Computed values

PtNiSi2 (space group Pmn21), -0.8% biaxial strain in the (100) plane
functional: GGA-PBE
a-axis length: 3.551 angstrom
length of lattice vector b: 5.362 angstrom
c-axis lattice parameter: 5.798 angstrom
D_calc: 9.325 g/cm3
average distance from each atom to its closest neighbor: 2.363 angstrom
minimum first-shell distance around Pt: 2.357 angstrom

ZrGeO₄ (space group #166), keeping the ZrHfO₄ lattice
functional: GGA-PBEsol
average distance from each atom to its closest neighbor: 2.148 angstrom
mean distance between the germanium site and the 8 closest atoms: 2.152 angstrom